Simulation summary

Al5Mo in R-3c, jump of one host Al atom into a neighboring Al vacancy, 2.83 Å jump with fractional vector -0.33, -0.67, 0, from the 12c Al site to an equivalent one; GGA-PBEsol (remark: not checked against measurements); activation barrier for the jump: 0.42 eV
CH₃Br adspecies on the Si termination of NbSi₂(101̄2); optB88-vdW//rev-vdW-DF2 (remark: the same calculation in rev-vdW-DF2 missed its lab check on binding energies); harmonic-oscillator adsorption free energy at 10 Pa, 200 °C: 0.59 eV; harmonic-oscillator adsorption free energy at 10 Pa, 300 °C: 0.81 eV; harmonic-oscillator adsorption free energy at 10 Pa, 400 °C: 1.02 eV